- C54-TiSi₂, uniaxial strain ∥ [001]: +1.2%: r2SCAN longest center-to-vertex distance in the Ti coordination polyhedron 2.778 angstrom, average lateral strain -0.174 %
- Bi₂Ti₄O₁₁ [C2/m], uniaxial strain ∥ [010]: +1%: HSE06 longest center-to-vertex distance in the Ti coordination polyhedron 2.250 angstrom, average lateral strain -0.392 %
- ordered Hf₀.₅Ti₀.₅Ge₂ [Amm2], biaxial ε∥ = +1.2%, (001) plane: r2SCAN longest center-to-vertex distance in the Ti coordination polyhedron 3.012 angstrom, εzz (z normal to the (001) plane) -0.986 %
- TiTe₃ [P2₁/m], at 8 gigapascals: r2SCAN+D3(BJ) longest center-to-vertex distance in the Ti coordination polyhedron 3.075 angstrom, relative volume variation -12.76 %
- Sc₄TiVNi₆ [C2/m], at 15 gigapascals: r2SCAN longest center-to-vertex distance in the Ti coordination polyhedron 2.531 angstrom, relative volume variation -9.465 %
- rhombohedral BaTiO₃, at 5 gigapascals: r2SCAN (remark: doubtful: two programs disagree under PBEsol) longest center-to-vertex distance in the Ti coordination polyhedron 2.060 angstrom
- Ti₃GaC [Cmcm], uniaxial strain ∥ [001]: -1.6%: r2SCAN longest center-to-vertex distance in the Ti coordination polyhedron 2.115 angstrom, average lateral strain 0.381 %
- B19 TiPt [Pmma]: r2SCAN longest center-to-vertex distance in the Ti coordination polyhedron 3.001 angstrom
- FeB-type TiSi [Pnma], biaxial ε∥ = -1%, (001) plane: r2SCAN longest center-to-vertex distance in the Ti coordination polyhedron 2.746 angstrom, εzz (z normal to the (001) plane) 0.507 %